Computed values

With DFT (r2SCAN), we obtain for Co$_{5}$PtAl$_{6}$ in Cmmm a density of states within about 0.4 eV of the Fermi level of 0.382 states/eV per atom, a spin polarisation near the Fermi level of 37.28 % and a largest spin moment on one atom of 0.757 μB. With HSEsol, we obtain for Cu$_{2}$HfP$_{2}$ in P-3m1 a density of states within about 0.4 eV of the Fermi level of 0.092 states/eV per atom. With DFT-LDA, we obtain for Zr2MoSi6 in C222 a density of states within about 0.4 eV of the Fermi level of 0.294 states/eV per atom. With DFT-LDA, we obtain for the V$_\text{Y}^{0}$ defect in YGa$_{2}$Sb in P4/mmm (simulation box of 32 atoms) a density of states within about 0.4 eV of the Fermi level of 0.455 states/eV per atom. With N12, we obtain for the Sn$_\text{In}$ defect in Y$_{3}$InO in Pm-3m (1/8 substitution) a density of states within about 0.4 eV of the Fermi level of 0.661 states/eV per atom. With BEEF-vdW, we obtain for the Co$_\text{Ni}$ defect in hexagonal trinickel nitride (1/18 substitution) a density of states within about 0.4 eV of the Fermi level of 0.783 states/eV per atom. Calculations on a neutral Ga vacancy (6-fold site) in SrZn3Ga9 in P-1 (26-atom cell) with r2SCAN+SOC yield a density of states within about 0.4 eV of the Fermi level of 0.341 states/eV per atom. Calculations on Pt$_{4}$Zn$_{3}$Ga in Fmmm with hybrid DFT (HSE06) yield a density of states within about 0.4 eV of the Fermi level of 0.172 states/eV per atom. Calculations on the Zn$_\text{i}^{0}$ defect in Pt$_{4}$AuZn$_{10}$ in C2/m (simulation box of 45 atoms) with vdW-DF-cx yield a density of states within about 0.4 eV of the Fermi level of 0.324 states/eV per atom. Calculations on Ca$_{2}$MnPd$_{9}$ in P4/mmm with DFT (PBEsol) yield a density of states within about 0.4 eV of the Fermi level of 0.824 states/eV per atom, a spin polarisation near the Fermi level of -0.26 % and a largest spin moment on one atom of 3.866 μB. With vdW-DF-cx+U, we obtain for AmO2 in Fm-3m (remark: doubtful) a density of states within about 0.4 eV of the Fermi level of 0.539 states/eV per atom and a spin polarisation near the Fermi level of 100 %. Calculations on the Cd$_\text{Al}$ defect (12-fold site) in ZrCu$_{4}$Al$_{8}$ in C2/m (1/16 substitution) with hybrid DFT (HSE06) yield a density of states within about 0.4 eV of the Fermi level of 0.263 states/eV per atom. Calculations on a neutral Sr vacancy in Sr2CaPt6PdB2 in P-1 (36-atom cell) with v2-sregTM yield a density of states within about 0.4 eV of the Fermi level of 0.298 states/eV per atom. Calculations on ZrNbSb in Pnma with DFT (r2SCAN) yield a density of states within about 0.4 eV of the Fermi level of 0.453 states/eV per atom. Calculations on WCoGe$_{2}$Si$_{2}$ in P4/mmm with r2SCAN+SOC yield a density of states within about 0.4 eV of the Fermi level of 0.300 states/eV per atom. With r2SCAN+SOC, we obtain for Pd$_{6}$AgBi in P4/mmm a density of states within about 0.4 eV of the Fermi level of 0.733 states/eV per atom.